Simulation summary

Q: What does transition-state theory on rev-vdW-DF2//r2SCAN+rVV10 give for the reaction SiH2Cl* → SiHCl* + H* (decomposition of an adsorbed fragment; the group's H moves to a surface Si atom that is two bonds from its site, and its Si atom bonds to a surface Si atom that is two bonds from its site) at the two atoms of one dimer (Si-SiH2Cl and Si-Cl) on otherwise clean Si(001)-2×1 under −3.0% in-plane strain (2.22 nm² cell) (remark: r2SCAN+rVV10 missed its lab check on barriers; a state with two lone dangling bonds may have a lower, spin-polarized form; the saddle may be that of another motion)?
A: The log₁₀ of the first-order rate constant for barrier crossing at 400 °C, in s⁻¹ is 4.8, the log₁₀ of the first-order rate constant for barrier crossing at 600 °C, in s⁻¹ is 6.6, the log₁₀ of the first-order rate constant for barrier crossing at 800 °C, in s⁻¹ is 7.6 and the log₁₀ of the first-order rate constant for barrier crossing at 1000 °C, in s⁻¹ is 8.4.

Q: What does transition-state theory on r2SCAN+rVV10 give for the reaction O-SiH3* + H2O2 → O-SiH2(OH)* + H2O (oxidant's insertion; following O-H* + SiH3(NiPr2) → O-SiH3* + HNiPr2; the grafted Si is bonded to one O of the surface) on α-cristobalite SiO2(101) with 4.9 single silanols per nm² (1.63 nm² cell) (remark: not checked against measurements)?
A: The common logarithm of the rate constant in s⁻¹ for going from an intermediate over the barrier at 300 °C is -0.8 and the common logarithm of the rate constant in s⁻¹ for going from an intermediate over the barrier at 400 °C is 0.9.